At the ωB97X-D3(BJ) level, the gas-phase conversion of Ta(OH)$_2$Cl$_3$ to Ta(OH)$_3$Cl$_2$ via protonolysis by H$_2$O with release of HCl shows a R_Ta–Cl (reacting bond in reactant 1) of 2.36 Å, a Ta–Cl Mayer bond order in the first reactant (reacting bond) of 1.04, a Hirshfeld partial charge on the Ta atom of the first reactant of 0.73 e, a H–O interatomic distance for the bond undergoing reaction in the second reactant of 0.96 Å and a MBO of the reacting H–O bond in reactant 2 of 1.00. At the ωB97X-D3(BJ) level, the transition state of the gas-phase abstraction TaCl5 + GeH3 → TaCl4 + GeH3Cl (doublet path) shows a length of the Ta-Cl bond being cleaved of 2.40 Å, a Mayer bond order of the breaking Ta–Cl bond of 0.90, a length of the developing germanium–chlorine bond of 2.84 Å and a Mayer bond order of the developing germanium–chlorine bond of 0.20. At the ωB97X-D3(BJ) level, the initial complex of TaH(CH$_3$)$_3$Cl with AlH$_3$ on the gas-phase ligand-exchange pathway to TaH$_2$(CH$_3$)$_3$ + AlH$_2$Cl (singlet spin state) shows a Ta–Cl distance (bond broken in the reaction) of 2.31 Å, a Mayer bond order of the Ta–Cl bond broken in the reaction of 1.14, an Al–H distance (bond broken in the reaction) of 1.70 Å, a Mayer bond order of the Al–H bond broken in the reaction of 0.43, a d(Ta–H) for the bond formed by the reaction of 1.92 Å and a Ta-H Mayer bond order (bond formed by the reaction) of 0.48.